Mg4Se3O5 (space group R3, rhombohedral) by MS2 (remark: doubtful: it includes the strain energy of another functional's geometry) -> formation enthalpy -1.5 eV atom⁻¹